Simulation summary

- amorphous InGaZnO4, In atom (bonded to 5 O; to 4 O without the defect; 3.68 Å from the defect) at interstitial H (charge -1; as a hydroxyl; nearest metals Ga at 2.4 Å, In at 2.6 Å, Ga at 2.7 Å, Zn at 2.8 Å and In at 3.3 Å): r2SCAN (remark: such values missed their lab check, which had only other elements; a learned potential made the glass; it may ionize in a larger cell; metals trap two of the electrons, and in HSE06 such forms are almost never as stable as charge +1) C_Q(¹¹⁵In) -196 MHz, asymmetry η_Q of the quadrupole coupling tensor 0.70